Simulation summary

Q: What does PET-OMAD-S (machine-learned potential) give for Be₄Te₃S [P-43m]?
A: The energy of mixing from BeTe and BeS in the F-43m structure is 68.64 meV/atom.